Task: estimate the LAK + Boltzmann transport with a constant mean free path result for B2 YAu (relaxed using the r2SCAN functional) (remark: not checked against measurements).
Answer: relative resistivity change in a transverse magnetic field (orbital effect, averaged over three axes, B times mean free path of 100 T nm) 0.72 %, relative resistivity change in a transverse magnetic field (orbital effect, averaged over three axes, B times mean free path of 1000 T nm) 20 %, longitudinal orbital magnetoresistance Δρ/ρ at Bℓ = 100 T nm, averaged over three axes 0.29 % and longitudinal orbital magnetoresistance Δρ/ρ at Bℓ = 1000 T nm, averaged over three axes 5.6 %

Q: What does HSE06 (partly with r2SCAN force constants) + T-matrix and Boltzmann transport give for a substitutional S atom (S(Si)) in diamond cubic Si (q = +1, 1 unpaired spin, without phonon-carrier scattering) (remark: the same calculation in r2SCAN missed its lab check on dopants that give free carriers; leaves out scattering by the defect's spin or reorientation; rough, as it's largely extrapolated to long waves; from a small supercell, whose images affect the defect strongly)?
A: The lattice thermal conductivity (LTC) with 1 × 10^21 defects/cm^3 at T = 300 K is 21.7 W/(m K).

Q: What does ωB97X-D3(BJ) give for gaseous InCl2(OPh)⁺ (doublet, cation of: dichloro(phenoxo)indium)?
A: The Hirshfeld spin population on the phenoxo ligand is 0.99.

Task: estimate the transition-state theory on rev-vdW-DF2//r2SCAN+rVV10 result for the reaction HfCl4 → HfCl3* + Cl* (dissociative adsorption) on clean iridium (111) surface (1.02 nm² simulation cell) (remark: r2SCAN+rVV10 missed its lab check on barriers; the saddle may be that of another motion).
Answer: log10 of the rate constant in s⁻¹ from the adsorbed state at 100 °C 6.9, log10 of the rate constant in s⁻¹ from the adsorbed state at 200 °C 8.2, log10 of the rate constant in s⁻¹ from the adsorbed state at 300 °C 9.0 and log10 of the rate constant in s⁻¹ from the adsorbed state at 400 °C 9.6